* MnTiVSe₄ in P1, Sn-for-Ti substitution, substituted fraction x = 1/4: r²SCAN M_tot per cell 0.012 μ_B, maximum spin magnetic moment on a single atom 4.403 μ_B
* SrNi2Zn3 in P6/mmm, Pd substituting for Ni, 1 in 12: r²SCAN substitution energy -0.91 eV
* MgVI₄, neutral I vacancy (next to 2 Mg and 1 V) in a sheet, supercell of 36 atoms: r²SCAN+D3(BJ) M_tot per cell 19 μ_B, maximum spin magnetic moment on a single atom 3.124 μ_B
* HfTaVC₂ in R3m: r²SCAN+D3(BJ)-ATM formation energy per atom -0.69 eV per atom
* Pb₈Te, slab cut parallel to the (001) plane, ~10 Å thick, outermost Pb replaced by Sn: rev-vdW-DF2 WF 4.36 eV
* MnRhNiGa(110) surface in F-43m, 4.2 Å thick: PBEsol+SOC (remark: doubtful: it includes the strain energy of another functional's geometry) surface energy γ 1.87 J/m2
* Sr4Te3 in R-3m, (11-20) surface, 11.5 Å film: r²SCAN nearest-neighbor distance averaged over all atoms 3.259 Å, film thickness (nucleus to nucleus) 9.565 Å, shortest interatomic distance 3.211 Å
* HfTa in Pm-3m: HSE calculated band-gap energy 0.00 eV